First-principles data

HSE12 predicts that Bi2Sb4Se9 (P-1, #2) (remark: doubtful: it includes the strain energy of another functional's geometry) has an E_mix (ref. Bi2Se3 and Sb2Se3, both R-3m) of -5.162 meV/atom.

PBEsol+D3(BJ) gives BiSb5Se9 (Cm, #8) (remark: doubtful: it includes the strain energy of another functional's geometry) an E_mix (ref. Bi2Se3 and Sb2Se3, both R-3m) of 2.278 meV/atom.